formula & system & functional & remark & stable charge state across the a-InGaZnO$_4$ band gap [e] \\
\hline
Si on Ga's site near the interface of amorphous SiO2 on amorphous InGaZnO4 & 3.0 Å into the amorphous InGaZnO4 from interface 2, at a site bonded to 4 O & HISS & one site in one model; shallow levels aren't counted & 1 \\
near-interface O vacancy with both H and F added, for a-Al$_2$O$_3$ on a-InGaZnO$_4$ & 5.1 Å into the amorphous Al2O3 from interface 1 & HSE06 & one site in one model; shallow levels aren't counted & 2 \\